Computed values

We ran r²SCAN on HSE06 geometries on a Cu interstitial defect adjacent to an Y substitutional on Hf in monoclinic HfO₂ [P2₁/c] (charge -1, spin 1/2, about C1 symmetry, nucleus: Hf with 7 O at 2.02 to 2.32 Å and 1 Cu at 2.57 Å, 2.57 Å from the atom with the most spin) (remark: hardly checked against measurements for such a metal; this charge is never the stable one; the orbital term is left out, and may be large; the isotropic part lacks core polarization) and found that its isotropic component of the ¹⁷⁷Hf hyperfine tensor is 27.8 MHz and its ¹⁷⁷Hf dipolar HFC A_dip (A∥ = A_iso + 2A_dip) is 6.96 MHz.